Calculated properties

Formula & System & Method & Remark & Result \\
\hline
perovskite CaZrO3 & (001) film at +3% biaxial strain, space group Cc & PBEsol & not checked against measurements & lowest Γ-point optical phonon frequency (20-atom cell, no LO-TO splitting) 97 cm-1; ω_max(Γ) (optical modes, 20-atom cell, no LO-TO splitting) 741 cm-1 \\
rutile cell of 8 TiO₂ formula units with 1 Ti replaced with Gd and 1 H inserted interstitially & minimum-energy configuration among those examined, symmetry P1, at zero applied stress & PBEsol & not checked against measurements & lowest Γ-point optical phonon frequency (25-atom cell, no LO-TO splitting) 45 cm-1; ω_max(Γ) (optical modes, 25-atom cell, no LO-TO splitting) 3310 cm-1 \\
TiO₂ in the rutile structure with Ba on 1 of the Ti sites and 1 O site left vacant in 12 formula units & minimum-energy configuration among those examined, symmetry P1, at zero applied stress & PBEsol & not checked against measurements; the rutile cell is probably only metastable; the rutile cell is partly reconstructed; the rutile cell can't hold a distortion that may lower it & lowest Γ-point optical phonon frequency (35-atom cell, no LO-TO splitting) 50 cm-1; ω_max(Γ) (optical modes, 35-atom cell, no LO-TO splitting) 917 cm-1 \\
TiO₂ in the rutile structure with Al on 2 of the Ti sites and 1 O site left vacant in 8 formula units & film orientation: (001), biaxial strain: -1%, space group: Cm, configuration: lowest in energy found & PBEsol & not checked against measurements & lowest Γ-point optical phonon frequency (23-atom cell, no LO-TO splitting) 91 cm-1; ω_max(Γ) (optical modes, 23-atom cell, no LO-TO splitting) 856 cm-1 \\
anatase TiO2 with 2 In for Ti and 1 W for Ti in 8 formula units & lowest arrangement found, stress-free, space group P1 & PBEsol & not checked against measurements & lowest Γ-point optical phonon frequency (24-atom cell, no LO-TO splitting) 40 cm-1; ω_max(Γ) (optical modes, 24-atom cell, no LO-TO splitting) 886 cm-1 \\
Zn-substituted anatase TiO₂ with 2 Zn on the Ti sublattice and 2 vacancies on the O sublattice per 8 f.u. & minimum-energy configuration among those examined, symmetry P21, at zero applied stress & PBEsol & not checked against measurements; the anatase cell is probably only metastable; the anatase cell is partly reconstructed & lowest Γ-point optical phonon frequency (22-atom cell, no LO-TO splitting) 66 cm-1; ω_max(Γ) (optical modes, 22-atom cell, no LO-TO splitting) 913 cm-1 \\
a (111) superlattice of perovskite SrTiO3 and CaHfO3 & 1 and 1 cation planes in turn, stress-free, space group Pc & PBEsol & not checked against measurements & lowest Γ-point optical phonon frequency (40-atom cell, no LO-TO splitting) 78 cm-1; ω_max(Γ) (optical modes, 40-atom cell, no LO-TO splitting) 802 cm-1 \\
TiO₂ in the rutile structure with Al on 2 of the Ti sites and 1 O site left vacant in 16 formula units & lowest arrangement found, (101) film strained 50% of the way to the lattice of RuO2, space group P1 & PBEsol & not checked against measurements; the rutile cell can't hold a distortion that may lower it; for one orientation of the dopants & lowest Γ-point optical phonon frequency (47-atom cell, no LO-TO splitting) 53 cm-1; ω_max(Γ) (optical modes, 47-atom cell, no LO-TO splitting) 888 cm-1 \\
perovskite SrTiO₃/BaZrO₃ (001) superlattice & period of 1 + 1 cation planes, relaxed to zero stress, Pc symmetry & PBEsol & not checked against measurements & lowest Γ-point optical phonon frequency (40-atom cell, no LO-TO splitting) 61 cm-1; ω_max(Γ) (optical modes, 40-atom cell, no LO-TO splitting) 802 cm-1 \\
TiO₂ in the rutile structure with Al on 2 of the Ti sites and 1 O site left vacant in 16 formula units & lowest arrangement found, (110) film strained 50% of the way to the lattice of IrO2, space group Cm & PBEsol & not checked against measurements; the rutile cell can't hold a distortion that may lower it; for one orientation of the dopants & lowest Γ-point optical phonon frequency (47-atom cell, no LO-TO splitting) 70 cm-1; ω_max(Γ) (optical modes, 47-atom cell, no LO-TO splitting) 873 cm-1 \\
perovskite cell of 4 SrTiO₃ units with co-substitution of 1 Sr by La and 1 Ti by Al & lowest-energy configuration found, (001) film coherently strained to SrMoO₃, space group P1 & PBEsol & not checked against measurements; for one orientation of the dopants & lowest Γ-point optical phonon frequency (20-atom cell, no LO-TO splitting) 43 cm-1; ω_max(Γ) (optical modes, 20-atom cell, no LO-TO splitting) 800 cm-1 \\
Ce-doped anatase TiO₂ (1 Ce replacing Ti per 8 f.u.) & stress-free, space group Cm & PBEsol & not checked against measurements; functionals give different space groups & lowest Γ-point optical phonon frequency (24-atom cell, no LO-TO splitting) 25 cm-1; ω_max(Γ) (optical modes, 24-atom cell, no LO-TO splitting) 831 cm-1 \\
perovskite SrTiO3 with 1 Ca for Ti and 1 O vacancy in 4 formula units & lowest arrangement found, stress-free, space group Cm & PBEsol & not checked against measurements; the perovskite cell is partly reconstructed & lowest Γ-point optical phonon frequency (19-atom cell, no LO-TO splitting) 86 cm-1; ω_max(Γ) (optical modes, 19-atom cell, no LO-TO splitting) 799 cm-1 \\
rutile-phase TiO₂ with 4 substitutional Ce on the Ti sublattice per 8-formula-unit supercell & one SQS supercell relaxed to zero stress, P1 symmetry & PBEsol & not checked against measurements; the rutile cell is partly reconstructed & lowest Γ-point optical phonon frequency (24-atom cell, no LO-TO splitting) 62 cm-1; ω_max(Γ) (optical modes, 24-atom cell, no LO-TO splitting) 798 cm-1 \\
In-substituted anatase TiO₂ with 2 In on the Ti sublattice and 1 vacancy on the O sublattice per 16 f.u. & lowest in energy of the configurations tested, no applied stress, space group Pm & PBEsol & not checked against measurements & lowest Γ-point optical phonon frequency (47-atom cell, no LO-TO splitting) 46 cm-1; ω_max(Γ) (optical modes, 47-atom cell, no LO-TO splitting) 880 cm-1 \\
rutile TiO₂ codoped with 1 Ga_Ti and 1 Cl_O per 8 f.u. & stress-free Cm structure, most stable atomic arrangement found & PBEsol & not checked against measurements & lowest Γ-point optical phonon frequency (24-atom cell, no LO-TO splitting) 46 cm-1; ω_max(Γ) (optical modes, 24-atom cell, no LO-TO splitting) 783 cm-1 \\
Lu-substituted anatase TiO₂ with 2 Lu on the Ti sublattice and 1 vacancy on the O sublattice per 12 f.u. & minimum-energy configuration among those examined, symmetry P1, at zero applied stress & PBEsol & not checked against measurements & lowest Γ-point optical phonon frequency (35-atom cell, no LO-TO splitting) 67 cm-1; ω_max(Γ) (optical modes, 35-atom cell, no LO-TO splitting) 866 cm-1 \\
rutile TiO₂ with 1 Ti replaced by Er and 1 by Ta in a supercell of 8 formula units & stress-free Cm structure, most stable atomic arrangement found & PBEsol & not checked against measurements & lowest Γ-point optical phonon frequency (24-atom cell, no LO-TO splitting) 19 cm-1; ω_max(Γ) (optical modes, 24-atom cell, no LO-TO splitting) 831 cm-1 \\
Al-substituted anatase TiO₂ with 2 Al on the Ti sublattice and 1 vacancy on the O sublattice per 16 f.u. & one SQS supercell relaxed to zero stress, P1 symmetry & PBEsol & not checked against measurements & lowest Γ-point optical phonon frequency (47-atom cell, no LO-TO splitting) 66 cm-1; ω_max(Γ) (optical modes, 47-atom cell, no LO-TO splitting) 908 cm-1 \\
rutile TiO₂ & (110) film strained 50% of the way to the lattice of IrO2, space group Cmm2 & PBEsol & not checked against measurements & lowest Γ-point optical phonon frequency (24-atom cell, no LO-TO splitting) 60 cm-1; ω_max(Γ) (optical modes, 24-atom cell, no LO-TO splitting) 812 cm-1 \\
anatase TiO₂ supercell of 12 formula units containing 3 substitutional Sc (Ti site) and 1 interstitial Sc & minimum-energy configuration among those examined, symmetry P1, at zero applied stress & PBEsol & not checked against measurements & lowest Γ-point optical phonon frequency (37-atom cell, no LO-TO splitting) 88 cm-1; ω_max(Γ) (optical modes, 37-atom cell, no LO-TO splitting) 830 cm-1 \\
Be-doped rock-salt MgO (4 Be replacing Mg in 16 formula units) & pseudomorphic (111) film on NbN, one SQS supercell, P1 symmetry & PBEsol & not checked against measurements; the rock-salt cell is probably only metastable; the rock-salt cell is far from its ideal form; for one orientation of the dopants & lowest Γ-point optical phonon frequency (32-atom cell, no LO-TO splitting) 102 cm-1; ω_max(Γ) (optical modes, 32-atom cell, no LO-TO splitting) 910 cm-1 \\
rutile TiO2 with 1 Gd for Ti and 1 F for O in 8 formula units & lowest arrangement found, stress-free, space group P1 & PBEsol & not checked against measurements & lowest Γ-point optical phonon frequency (24-atom cell, no LO-TO splitting) 68 cm-1; ω_max(Γ) (optical modes, 24-atom cell, no LO-TO splitting) 822 cm-1 \\
anatase-phase TiO₂ with 1 Be substituted for Ti and 2 H inserted interstitially in a cell of 8 formula units & minimum-energy configuration among those examined, symmetry P1, at zero applied stress & PBEsol & not checked against measurements & lowest Γ-point optical phonon frequency (26-atom cell, no LO-TO splitting) 68 cm-1; ω_max(Γ) (optical modes, 26-atom cell, no LO-TO splitting) 3218 cm-1 \\